| formula | space group | case | theory | remark | result |
|---|---|---|---|---|---|
| H/Ge(100)-(2×1) with H-Ge-Ge-H dimers | - | etch step (*Ge)2(*GeH)Ge(CH3) + HCl(g) → (*Ge)2GeCl(CH3) + *GeH2 (HCl breaking the Ge-Ge dimer bond), 1.28 nm² cell | r2SCAN+rVV10 | - | equilibrium length of the product's new Ge-Cl bond 2.20 Å; equilibrium length of the product's new Ge-H bond 1.52 Å |
| alpha-Al2O3 | R-3c | vacancy–Ca defect pair (V_O–Ca_Al), in its lowest form at each charge | DFT (r2SCAN) | the supercell may bias an open shell's anisotropy; not checked against measurements | lowest eigenvalue of the elastic dipole tensor in charge state 0 (positive for lattice expansion) 8.8 eV; intermediate eigenvalue of the elastic dipole tensor in charge state 0 (positive for lattice expansion) 14.8 eV; elastic dipole tensor, max. principal value (q = 0, > 0 for expansion) 18.5 eV |
| reaction Co(tmeda)Cl2(g) + 2 HCOOH(g) → Co(s) + CH3N(CH3)CHCHN(CH3)CH3(g) + 2 CO2(g) + 2 H2(g) + 2 HCl(g) | - | tmeda: tetramethylethylenediamine | ωB97M-V with measured sublimation enthalpies | this method missed its lab check | Δ_rH(298 K) 2.22 eV |
| hexagonal ZrB2 | P6/mmm | Ag replacing B (Ag_B), rich limits set by the pure elements or spontaneous vacancies, ignoring other compounds | RPBE on r2SCAN geometries | not checked against measurements; may not be converged with the cell's size | solution energy of Ag under Zr-rich conditions, relative to bulk Ag 4.04 eV; solution energy of Ag under B-rich conditions, relative to bulk Ag 5.54 eV |
| polar orthorhombic (Pca21) Hf0.5Zr0.5O2 with Er on 6.25% of the cation sites and compensating vacancies on 1.56% of the O sites | - | (111) film at -2% biaxial strain, one quasi-random Hf15Zr15Er2O63 cell, uniform polarization reversal through the tetragonal structure | r2SCAN+rVV10 | this method missed its lab check; real films switch at far lower fields | E_c,int from the path's maximum slope, forward direction 8.6 MV/cm; backward intrinsic coercive field (maximum-slope estimate from the switching path) 8.0 MV/cm |
| the reaction SiO* → O* + Si* on Si-terminated tetragonal MoSi2(112) precovered with 14.5 O per nm² | - | 1.24 nm² cell | r2SCAN+rVV10//rev-vdW-DF2 | not checked against measurements; the surface itself rearranges; the layer rearranges into a higher form than its reference, and a lower one may exist; the layer has a lower arrangement that the search missed; may include a further rebuilding of the surface | surface reaction energy ΔE, each adsorbate in its own cell -0.06 eV |
| amorphous phase of In-Ga-Zn-O with 2:1:1 cation stoichiometry | - | O vacancy with one H 3.4 Å away (charge 0; as H on metal; the missing O was bonded to 3 In and 1 Zn; the metals nearest to the vacant site are Ga at 1.7 Å, In at 1.8 Å, In at 2.3 Å, Zn at 2.9 Å and In at 3.6 Å) | hybrid DFT (HSE06) | not checked against measurements; a learned potential made the glass | energy relative to the average of the two neighboring charge states (positive if this form is never stable) 1.50 eV |
| a-HfO2 on monolayer WS2 | - | O vacancy (charge +1; spin moment 1 μB; 3.2 Å into the amorphous HfO2 from the interface; nearest its centre are Hf at 1.9 Å, Hf at 2.0 Å and O at 2.4 Å) in a stack | PBEsol on HSE06+D3(BJ) geometries | atoms' shifts narrowly missed their lab check; one small model of the interface | initial-state shift in the 1s binding energy of one oxygen atom caused by the defect centered 3.6 Å away 0.10 eV |
| melt-quenched amorphous InGaZnO4 (quench rate 3 K/ps) | - | O atom (bonded to 2 Ga and 1 Zn; 3.54 Å from the defect) at an O vacancy (charge +2; the missing O was bonded to 2 In and 2 Zn; nearest metals Zn at 2.1 Å, In at 2.2 Å, In at 2.3 Å, Zn at 2.5 Å and Ga at 2.7 Å) | HSE06 on r2SCAN geometries | such values missed their lab check; a learned potential made the glass; includes a lasting rearrangement of the glass | nuclear quadrupole coupling constant C_Q of ¹⁷O 5.67 MHz |
| nonpolar layered hexagonal GaN in which the layers are held flat, magnesium substitutes for 18.8% of the cations and 6.25% of the nitrogen sites are left empty to compensate | - | stress-free, one quasi-random Ga39Mg9N45 cell | r2SCAN+rVV10 | not checked against measurements; a structure wasn't relaxed in its final electronic state; a structure has almost no gap, so the k-mesh may be too coarse | relative energy with respect to the wurtzite phase 318.1 meV per formula unit |
| SiH3CH3 adsorbed on Ni-terminated δ-Ni2Si(100) (axes b < a < c) precovered with 13.4 Si per nm² | - | 1.05 nm² cell | RPBE//rev-vdW-DF2 | the same calculation in rev-vdW-DF2 missed its lab check on clean surfaces | adsorption energy E_ads (negative = bound) 0.19 eV |
| (Si, Ce) co-doped monoclinic HfO2 (P21/c) with 3.12% Si and 3.12% Ce on the cation sites | - | stress-free, one quasi-random Hf30SiCeO64 cell | hybrid DFT (HSE06) | not checked against measurements | smallest pseudocubic lattice constant 5.129 Å; intermediate pseudocubic lattice parameter 5.151 Å; length of the longest pseudocubic cell edge 5.338 Å |
| hydroxylated m-ZrO2(-111) at a bridging OH coverage of 4.5 nm⁻² | - | Ti atom (in C6H18N3Ti; bonded to 3 N, and to 2 O of the surface) of the adsorbed product of the step O-H* + Ti(NMe2)4 → O-Ti(NMe2)3* + HNMe2, coverage 0.75 per nm² | PBEsol ΔSCF on r2SCAN+rVV10 geometries | its lab check passed, but had no case like this; its calibration, in a metal, may not carry over; the product may have lower forms; less sure for a transition metal in a compound | E_B(Ti 2p3/2) (adsorbate-free surface E_vac = 0, calibrated to one experimental line) 460.55 eV |
| EtOH adsorbed on α-quartz SiO2(0001) with 9.7 F per nm² | - | coverage 0.70 per nm², intact | r2SCAN+rVV10 | - | slab deformation energy 0.81 eV; deformation energy of the adsorbate 0.03 eV; interaction energy between the distorted adsorbate and distorted surface -1.36 eV; E_c^nl contribution to E_ads -0.20 eV |
| cuprite (Cu2O) | - | H in an interstitial position (H_i), net spin 1 μB at charge 0 and 0 μB at charge -1, in a metastable form at charge -1 | DD-r2SCAN + one-dimensional multiphonon theory with HSE06 coupling | such values missed their lab check badly, and real capture can be far faster | direct multiphonon electron capture cross-section at 300 K, charge state 0 1.7e-17 cm² |
| gaseous SbCl2(SH) | - | name: dichloro(sulfanyl)antimony | binary-encounter-Bethe (BEB) theory on G0W0 levels//ωB97X-D3(BJ) | not checked against measurements | electron-impact ionisation rate coefficient for Maxwellian electrons at kT = 2 eV 4.3e-16 m³/s; electron-impact ionisation rate coefficient for Maxwellian electrons at kT = 3 eV 3.7e-15 m³/s; electron-impact ionisation rate coefficient for Maxwellian electrons at kT = 5 eV 2.4e-14 m³/s; electron-impact ionisation rate coefficient for Maxwellian electrons at kT = 10 eV 1.2e-13 m³/s |
| amorphous SiOₓ with x = 1.75 (modelled as Si40O70) | - | reaction Si-O + HBr → Si-Br + H-O of one molecule with one Si-O bond, at one 1.64 Å bond picked for a low product, with the attacked Si bonded to 4 O, and the leaving O to 2 Si at an angle of 128° to the bond | PBE0-D3(BJ) on r2SCAN+rVV10 geometries | the glass is a bond-switching model | calculated Γ-point band gap of the cell before the molecule is introduced 6.75 eV; calculated Γ–Γ gap of the periodic cell at the reactant-complex geometry 6.75 eV; calculated Γ-point band gap of the product supercell 6.81 eV |
| cubic Mo | Im-3m | unsupported (111) film with a thickness of 1.18 nm, made, 13 atomic layers, with 5.8 Cl atoms/nm² adsorbed in an ordered layer on the top face, 300 K, current along [1-21] | RPBE on rescaled r2SCAN geometries | not checked against measurements | ballistic conductance per unit width for a Fermi level shift of -0.2 eV 6.33 G₀/nm; ballistic conductance per unit width for a Fermi level shift of -0.1 eV 6.57 G₀/nm; ballistic conductance per unit width for a Fermi level shift of +0.1 eV 6.22 G₀/nm; ballistic conductance per unit width for a Fermi level shift of +0.2 eV 4.23 G₀/nm |
| the aqueous cleavage of the Si-O bond of SiF3-OHf(OH)3 (a cluster model of a silicate of Hf) by HF with H3O⁺ | - | 3 further explicit waters, etchant at 1 mol/L, its parts already together, associative path | ωB97M-V/SMD//B3LYP-D4 | this method missed its lab check; the change with temperature is unreliable; the metal has fewer neighbors than in many solids, so may react far more easily than its film; the metal may hold too few waters; forms with a further bridge, which can be much lower, were left out | largest free energy barrier at 80 °C measured from the reactants or any preceding minimum 38.6 kJ mol⁻¹; log10 of the pseudo-first-order Eyring rate constant per bond in s⁻¹ at 80 °C and 1 mol/L preassociated etchant 7.2 |
| monolayer WSe2 | - | one impact of a neutral 25 eV Ar atom, incident along the normal, on a line that passes 0.51 Å from Se at the top and 1.48 Å from W 1.7 Å below the top, slab at 0 K, depths below the host's highest atom, negative above it | r2SCAN molecular dynamics | one trajectory, not a mean | E_kin of the projectile at 1.2 fs 25.01 eV; E_kin of the projectile at 7.1 fs 24.92 eV; E_kin of the projectile at 13 fs 24.06 eV; E_kin of the projectile at 19.3 fs 19.13 eV; E_kin of the projectile at 27.1 fs 4.55 eV; E_kin of the projectile at 28.8 fs 3.28 eV |
| tetragonal TaP | I41md | unsupported (001) film with a thickness of 0.57 nm, made, 4 atomic layers, unlike faces with the top one Ta-terminated, with 9 N atoms/nm² adsorbed in an ordered layer on the top face | RPBE on rescaled r2SCAN geometries | - | DOS(E_F) normalised by the number of atoms in the conductor 0.935 states/(eV atom) |
| reaction ZrBr4* + AlH3* → AlH3Br* + ZrBr3* on Al-terminated D023-ZrAl3(110) | - | - | harmonic transition-state theory on RPBE//rev-vdW-DF2 | the barrier may be too low, as DFT didn't follow the whole path; a much lower path may exist | base-10 logarithm of the per-site forward rate constant in s⁻¹ at 200 °C and unit coverages -2.8; base-10 logarithm of the per-site forward rate constant in s⁻¹ at 300 °C and unit coverages -0.1; base-10 logarithm of the per-site forward rate constant in s⁻¹ at 400 °C and unit coverages 1.8; log10 of the reverse reaction rate per site in s⁻¹ at unit coverages and 300 °C 4.3 |
| the reaction B2* → 2 B* on Co/Si-terminated CoSi(100) | - | - | rev-vdW-DF2 | the saddle has no imaginary mode on a rigid slab; the surface itself rearranges | q_ads(TS), net Bader charge -1.58 e |
| amorphous gallium zinc oxide with an atomic Ga:Zn ratio of 1:2 | - | O atom (bonded to 4 Zn; 2.62 Å from the defect) at an O vacancy (charge +2; the missing O was bonded to 1 Ga and 3 Zn; nearest metals Ga at 2.1 Å, Zn at 2.3 Å, Zn at 2.4 Å, Zn at 2.5 Å and Zn at 3.2 Å) | HSE06 on r2SCAN geometries | such values missed their lab check; a learned potential made the glass | nuclear quadrupole coupling constant C_Q of ¹⁷O -1.72 MHz |
| monoclinic HfO2 | P21/c | Si on Hf's site next to W on Hf's site, charge +1, spin 1/2, about C1 symmetry, nucleus: Hf with 7 O at 2.04 to 2.25 Å, 3.42 Å from the atom with the most spin | r2SCAN on HSE06 geometries | - | local spin population from Voronoi analysis 0.008 electrons |
| interstitial H in the subsurface of Al-terminated NiAl(100) | - | 1.5 H atoms/nm², most stable site up to 2.15 Å deep | rev-vdW-DF2 | this method missed its lab check on pure metals; the clean slab may be magnetic | hydrogen absorption energy E_abs referenced to gas-phase 1/2 H2 (negative values are exothermic) 0.76 eV |
| Si/Ti-terminated TiSi(210) with F in a subsurface interstitial position | - | axes b < c < a, the most weakly bound atom of an adsorbed layer of 10.3 F atoms/nm² (10 per cell), with the others left on the surface, most stable site up to 2.15 Å deep | rev-vdW-DF2 | metastable, as a structure with a displaced host atom lies over 1 eV lower | maximum host-atom displacement induced by all F atoms in the cell 0.66 Å; substrate distortion energy E_dist per cell from all fluorine atoms combined 2.93 eV |
| SrTiO3 (amorphous) | - | reaction Sr-O + NH3 → Sr-NH2 + H-O of one molecule with one Sr-O bond, at one 2.54 Å bond picked for a low transition state, with the attacked Sr bonded to 6 O, and the leaving O to 1 Ti and 3 Sr at angles of 98°, 109° and 133° to the bond | transition-state theory on r2SCAN+rVV10 | not checked against measurements; a learned potential made the glass; other bonds change too; the search is unsure in glasses with a metal; the attacked bond doesn't fully break; no tunnelling or back reaction | log₁₀ of the elementary-step rate constant in s⁻¹ once the molecule has reached the bond, at 400 °C 9.8; decadic logarithm of the rate in s⁻¹, normalised per bond, with the dissolved molecules in equilibrium with 1 bar of gas at 400 °C 3.3; log₁₀ of the elementary-step rate constant in s⁻¹ once the molecule has reached the bond, at 900 °C 11.2; decadic logarithm of the rate in s⁻¹, normalised per bond, with the dissolved molecules in equilibrium with 1 bar of gas at 900 °C 3.9 |
| amorphous phase of In-Ga-Zn-O with 3:1:2 cation stoichiometry | - | O atom (bonded to 1 In, 1 Ga and 1 Zn; to 2 In, 1 Ga and 1 Zn without the defect; 3.61 Å from the defect) at an O vacancy (charge +2; the missing O was bonded to 2 In and 1 Zn; nearest metals Zn at 2.2 Å, In at 2.3 Å, In at 2.4 Å, Zn at 2.7 Å and In at 3.0 Å) | LAK on r2SCAN geometries | such values missed their lab check; a learned potential made the glass; includes a lasting rearrangement of the glass | nuclear quadrupole coupling constant C_Q of ¹⁷O 5.30 MHz |
| interstitial Ir in amorphous Hf2Si2O5N2 | - | charge 0, mean over cells' lowest sites | DFT (r2SCAN) | a learned potential made the glass | Bader charge of Ir -0.20 e; total spin moment of the cell 1 Bohr magnetons |
| amorphous phase of In-Ga-Zn-O with 3:2:1 cation stoichiometry | - | In atom (bonded to 6 O; 2.47 Å from the defect) at an O vacancy with one H 6.8 Å away (charge +1; as H on metal; the missing O was bonded to 2 In, 1 Ga and 1 Zn; the metals nearest to the vacant site are Zn at 1.9 Å, In at 1.9 Å, Ga at 2.3 Å, In at 2.5 Å and In at 3.4 Å) | HSE06 on r2SCAN geometries | such values missed their lab check, which had only other elements; a learned potential made the glass; includes a lasting rearrangement of the glass | ¹¹⁵In NQCC (C_Q) 197 MHz |
| orthorhombic NiSi | Pnma | random distribution of Zr on the Si sublattice, 6.2 per 100 lattice sites, or 12% of the Si sites | DFT-PBEsol | many defects may have changed form on relaxing; a cell changed shape, which a film might not allow | typical Zr–Zr NN distance 3.23 Å; typical shortest Zr–Si distance for each Zr atom 2.82 Å; typical shortest Zr–Ni distance for each Zr atom 2.52 Å; typical Si–Si NN distance 2.65 Å; typical shortest Si–Ni distance for each Si atom 2.26 Å; typical Ni–Ni NN distance 2.54 Å |